First-principles data

Formula & Case & Method & Remark & Result \\
\hline
pristine W(110) & reaction Hf(NMe2)4 → Hf(NMe2)3* + NMe2* (Hf(NMe2)4 = tetrakis(dimethylamido)hafnium) at a full inhibitor layer of iodoethane (bound by EtI → C2H4* + I* + ½ H2; 2.7 per nm²), less one molecule per cell,, 1.48 nm² supercell & r2SCAN+rVV10 & not checked against measurements; the inhibitors move aside, over an unknown barrier; the reference layer relaxed to a lower form & adsorbed-product state energy with respect to the isolated reactants -0.59 eV \\
otherwise clean Si(001)-2×1, strained by +3.0% in its plane & reaction PH2* → PH* + H* (decomposition of an adsorbed fragment; the group's H moves to a surface Si atom that is two bonds from its site, and its P atom bonds to a surface Si atom that is two bonds from its site) at the two atoms of one dimer (Si-PH2 and Si-H), 2.51 nm² cell & r2SCAN+rVV10 & not checked against measurements; a bare dimer is flat rather than buckled in some state; a structure isn't fully relaxed; its electronic state is in doubt; on this stretched face a flat dimer may be lower & reaction energy (ΔE_rxn) -0.42 eV \\
the reaction MoO2I2* + Si* → MoO2I* + SiI* on Mo(321) & - & r2SCAN+rVV10//rev-vdW-DF2 & this method puts whole depositions too far uphill & Δ_rE for separately adsorbed species 2.25 eV \\
RuO(C₂H₅)F₃* → RuOF₃* + C₂H₅* on Ru(0001) & - & rev-vdW-DF2 & this method puts whole depositions too far uphill & Δ_rE for separately adsorbed species -0.16 eV \\
clean (001) surface of C54-TiSi₂ & reaction MoO2Cl2 → MoO2Cl* + Cl* at a full inhibitor layer of trimethoxy(propyl)silane (bound by Si(nPr)(OMe)3 → SiC5H13O2* + CH3O*; 1.3 per nm²), less one molecule per cell,, 1.57 nm² supercell & optB88-vdW//r2SCAN+rVV10 & not checked against measurements; other bonds change too; the inhibitors move aside, over an unknown barrier; the slab has a lower form & adsorbed-product state energy with respect to the isolated reactants -6.00 eV \\
hydroxylated m-ZrO₂(1̄11) surface (4.5 bridging OH/nm²) & reaction O-H* + MoCl5 → O-MoCl4* + HCl at a full inhibitor layer of acetylacetone (enol) (bound by Hacac + OH* → C5H7O2* + H2O; 3.0 per nm²), 1.33 nm² supercell & rev-vdW-DF2//r2SCAN+rVV10 & not checked against measurements & reaction energy including product desorption, relative to the separated reactants 0.39 eV \\
the reaction Ru(CH3NC(CH3)NCH2)(Me-amd)* → Ru(Me-amd)* + CH3NC(CH3)NCH2* on Ru/Si-terminated CsCl-type RuSi(110) & Me-amd: N,N'-dimethylacetamidinate & r2SCAN+rVV10//rev-vdW-DF2 & this method puts whole depositions too far uphill & Δ_rE for separately adsorbed species 0.55 eV \\
splitting of chemisorbed SiBrN(CH₃)₂ into adsorbed SiN(CH₃)₂ and a bromine adatom on Si-terminated NbSi₂(101̄2) & - & optB88-vdW//rev-vdW-DF2 & not checked against measurements & Δ_rE for separately adsorbed species -0.33 eV \\
dissociation of SiI₂N(C(CH₃)(NCH(CH₃)₂))(CH(CH₃)₂)* into iPr-amd* and SiI₂* on Si-terminated CoSi₂(111) & iPr-amd: N,N'-diisopropylacetamidinate & RPBE//rev-vdW-DF2 & not checked against measurements & Δ_rE for separately adsorbed species -0.21 eV \\
OSG network (SiCOH) of composition Si₃₀C₁₀O₅₅H₃₀ with a third as many CH3 groups as silicon atoms & reaction Si-CH3 + H2O → Si-OH + CH4 of one molecule with one Si-CH3 bond, minimum encountered when sampling such bonds & rev-vdW-DF2 on r2SCAN+rVV10 geometries & the same calculation in r2SCAN+rVV10 missed its lab check on reaction energies; the glass is a bond-switching model & E(reacted glass) + E(gas-phase by-product) − E(pristine glass) − E(gas-phase reactant) -1.35 eV \\
fluorinated α-Al2O3(0001), with 15.3 F per nm² & ligand transfer F* + SiCl4 → Cl* + SiFCl3, which hands Cl to a top Al atom (originally bonded to 3 O and 3 F), 1.37 nm² cell & HSE06-D3(BJ)//r2SCAN+rVV10 & not checked against measurements; a surface atom is also pulled from its site & reaction energy from the separated reactants to the adsorbed products, before desorption 1.76 eV \\
pristine Cu(100) & reaction Hf(NEtMe)4 → C12H31HfN4* + H* (by C-H scission; Hf(NEtMe)4 = tetrakis(ethylmethylamido)hafnium), 1.01 nm² supercell & RPBE//r2SCAN+rVV10 & not checked against measurements & reaction energy from the separated reactants to the adsorbed products, with the surface annealed 2.21 eV \\